{"compound": "diamond-cubic Ge", "space_group": "Fd-3m", "system": "Cd on Ge's site, at the measured lattice, charge 0, spin 1, about C3v symmetry, nucleus: Ge with 3 Ge at 2.43 Å and 1 Cd at 2.51 Å, 4.17 Å from the atom with the most spin", "method": "hybrid DFT (HSE06)", "remark": "probably depends on the cell's size; sensitive to the k-mesh", "Voronoi spin population of the atom [electrons]": 0.007, "net s-electron spin within the atom's projector augmented-wave sphere [electrons]": -0.002, "integrated p spin density inside the atomic PAW sphere [electrons]": 0.001, "integrated d spin density inside the atomic PAW sphere [electrons]": 0.003}
{"compound": "monoclinic ZrO2", "space_group": "P21/c", "system": "Ga on Zr's site, charge +1, spin 1, about C1 symmetry, nucleus: O with 1 Ga at 1.89 Å and 2 Zr at 2.14 to 2.15 Å, 2.62 Å from the atom with the most spin", "method": "r2SCAN on HSE06 geometries", "remark": "a lower, rearranged state exists; in a test radical the isotropic part was over 25% off the all-electron value", "isotropic part of the ¹⁷O hyperfine tensor [MHz]": -9.60, "¹⁷O anisotropic HFCC A_aniso (A∥ = A_iso + 2A_aniso) [MHz]": 4.74}
{"compound": "amorphous InZnO_x (In/Zn = 2/1)", "system": "Zn atom (neighbours O at 2.05, 2.10, 2.10 and 2.23 Å; H at 1.70 Å; nearest metal Zn at 2.80 Å; 1.7 Å from the defect) at an O vacancy holding one H (charge -1; as H on metal; the missing O was bonded to 2 In and 1 Zn; nearest metals In at 1.4 Å, In at 2.0 Å, Zn at 3.1 Å, Zn at 3.2 Å and In at 3.7 Å)", "method": "r2SCAN ΔSCF", "remark": "not checked against measurements; a learned potential made the glass; metals trap two of the electrons, and in HSE06 such forms are almost never as stable as charge +1; includes a lasting rearrangement of the glass; without the cell's charged background, about 0.2 eV higher per unit of positive charge", "Zn 2p core-level shift (CLS) from the mean Zn binding energy in the pristine film [eV]": 0.24}
{"compound": "SiC", "space_group": "P63mc", "system": "W on Si's site at the Si core of the Frank partial of vacancy type, 4H polytype, Burgers vector 1/4[0001], line along ⟨11-20⟩, fault plane (0001), lowest core structure found, one defect per 12.3 Å of line", "method": "DFT (r2SCAN)", "remark": "this method missed its lab check in Si", "binding energy to the dislocation (positive = attractive) at a Fermi level 0.57 eV above the VBM [eV]": 1.34, "binding energy to the dislocation (positive = attractive) at a Fermi level 1.74 eV above the VBM [eV]": 2.06}